Calculated properties

Formula & Space group & Method & Result \\
\hline
Ca$_{3}$Au$_{3}$Al$_{8}$ & C2/m & DFT-r2SCAN & states at the Fermi level 0.27 per eV per atom \\
EuCuSn2 & Cmcm & DFT-r2SCAN & mean Bader basin volume (Eu) 21.8 Å³; mean Bader basin volume (Cu) 17.6 Å³; mean Bader basin volume (Sn) 29.1 Å³ \\
BaSrHfZrO$_{6}$ & P2$_{1}$ & r²SCAN shifted to the HSE06 gap & onset of direct absorption at 1 per μm 5.41 eV; computed onset above band gap 0.21 eV; onset of direct absorption at 10 per μm 5.84 eV; direct absorption at 589 nm 0.00 per μm; efficiency of an ideal solar cell 0.5 μm thick by direct absorption 0.0 % \\
Sc$_{4}$TaCo$_{5}$ & P4/mmm & DFT-r2SCAN & computed band gap 0.00 eV \\